Computed values

We ran optB88-vdW//rev-vdW-DF2 on the bond scission of adsorbed BH₂ that gives BH* and H* on ruthenium (10-15) (remark: not checked against measurements) and found that its surface reaction energy ΔE, each adsorbate in its own cell is -0.17 eV.
When the reaction N2* → 2 N* on Mo(111) is calculated with optB88-vdW//rev-vdW-DF2 (remark: not checked against measurements), the surface reaction energy ΔE, each adsorbate in its own cell is -1.78 eV.